the reactant complex of the gas-phase protolysis Sc(MeCp)3 + CH3OH → Sc(CH3O)(MeCp)2 + MeCpH (singlet; MeCpH: 1-methylcyclopentadiene) was studied in ωB97X-D3(BJ), where its Sc-C bond length (bond that breaks during the reaction) equals 2.45 angstrom, its scandium-carbon bond order from Mayer analysis for the bond that the reaction breaks equals 0.79, its H-O bond length (bond that breaks during the reaction) equals 1.00 angstrom, its hydrogen-oxygen bond order from Mayer analysis for the bond that the reaction breaks equals 0.79, its Sc-O bond distance (bond that forms during the reaction) equals 2.21 angstrom and its Sc–O Mayer BO (bond made in the reaction) equals 0.40.

the gas-phase ligand exchange ScCp2Cl + AlH3 → ScHCpCl + AlH2Cp was studied in ωB97X-D3(BJ), where its d(Sc-C) for the reacting bond of reactant 1 equals 2.44 angstrom, its Mayer bond order in reactant 1 of the Sc–C bond involved in the reaction equals 1.82, its net charge on the Sc atom in reactant 1 by Hirshfeld partitioning equals 0.44 e, its d(Al–H) of the reacting bond in the second reactant equals 1.59 angstrom, its MBO(Al–H) for the reacting bond in the second reactant equals 0.95 and its Hirshfeld charge at the Al center of the second reactant equals 0.49 e.